Calculated properties

Crystal; Symmetry; System; Method; Remark; Result
trimethylsilylated α-cristobalite SiO₂(101) (2.4 OSiMe3/nm², 2.4 OH/nm²); -; "surface Si atom (bonded to O and 2 C, and to O of the adsorbate; 1.4 Å below the adsorbate-free surface's top heavy atom) beside reacted CF3COOH (turned into C3H4F3O2 (with CH3 from the slab, on Si)), adsorbed at a surface density of 0.61 × 10¹⁴ per cm²"; PBEsol ΔSCF on r2SCAN+rVV10 geometries; "its lab check passed, but had no case like this; one of several forms of this termination; other products may be lower"; "Si 2p3/2 core-level binding energy (CLBE, from the surface's pre-adsorption vacuum level, aligned to one measured peak) 106.35 eV; EB(Si 2p3/2) − EB(substrate Si 2p3/2) -1.24 eV"
CH₃NC(CH₃)NCH₂ adsorbate on Ru(101̄1); -; -; RPBE//rev-vdW-DF2; the same calculation in rev-vdW-DF2 missed its lab check on binding energies; "adsorption Gibbs free energy ΔG_ads(T, p) at T = 200 °C and p = 10 Pa, harmonic approximation -0.66 eV; adsorption Gibbs free energy ΔG_ads(T, p) at T = 300 °C and p = 10 Pa, harmonic approximation -0.36 eV; adsorption Gibbs free energy ΔG_ads(T, p) at T = 400 °C and p = 10 Pa, harmonic approximation -0.07 eV"
amorphous MoO₃ with 4.1 OH/nm² (model of the native oxide on Mo); -; "reaction [C2H3O2]* + Ru(tmm)(CO)3 → [C2H3O2]Ru(tmm)(CO)2* + CO (Ru(tmm)(CO)3 = tricarbonyl(trimethylenemethane)ruthenium) at a full inhibitor layer of acetic acid (bound by AcOH + OH* → C2H3O2* + H2O; 4.1 per nm²), slab cell with a surface area of 1.46 nm²"; HSE06-D3(BJ)//r2SCAN+rVV10; "not checked against measurements; a structure isn't fully relaxed; from a constrained structure, not a true saddle; one patch of a glass that a learned potential made; the reference layer relaxed to a lower form"; "apparent activation energy relative to the separated reactants 1.58 eV; activation barrier from the adsorbed state 2.16 eV"
amorphous HfO2 with 6.7 OH per nm²; -; "reaction O-H* + Hf(NMe2)4 → O-Hf(NMe2)3* + HNMe2 (Hf(NMe2)4 = tetrakis(dimethylamido)hafnium) at a full inhibitor layer of benzenethiol (bound by PhSH + OH* → C6H5S* + H2O; 4.2 per nm²), less one molecule per cell,, 1.19 nm² cell"; optB88-vdW//r2SCAN+rVV10; "not checked against measurements; a surface atom is drawn up, over an unknown barrier; from a constrained structure, not a true saddle; one patch of a glass that a learned potential made"; "apparent activation energy relative to the separated reactants 0.40 eV; activation barrier from the adsorbed state 1.55 eV; change in transition-state energy due to the inhibitor (inhibited − uninhibited, most favorable site on each) 2.41 eV"
gaseous GaCl3(PMe3); -; name: trichloro(trimethylphosphine)gallium; ωB97M-V without VV10//ωB97X-D3(BJ); not checked against measurements; isotropic static electronic polarizability 19.8 Å3
iridium (Ir); Fm3̄m, #225; Al in solid solution; RPBE on r2SCAN geometries; the same calculation in r2SCAN missed its lab check on differences between solutes; Q_vac (equilibrium, from the most stable site) 3.76 eV
the reaction Si2Cl6* → SiCl2SiCl3* + Cl* on Si-terminated PtSi(011) (axes b < a < c); -; -; optB88-vdW//rev-vdW-DF2; not checked against measurements; ΔrE for separately adsorbed species -1.50 eV
ferroelectric orthorhombic (Pca2_1) Hf₀.₅Zr₀.₅O₂(001) sandwiched between RhAl(110) electrodes under short-circuit conditions; -; 8 cation planes thick, ordered alloy, CsCl-type RhAl strained to fit the film, abrupt single-domain model, polarization counted from cubic fluorite, polarized from bottom to top, with one O moved from the film's outermost layer into the electrode at the top interface, one per 79 Å², neutral cell; RPBE on r2SCAN+rVV10 geometries; "not checked against measurements; an electrode reconstructed; the defect is spread over several sites; an unfinished lab check has two electrodes in the wrong order"; O transfer energy from the film into the electrode 3.10 eV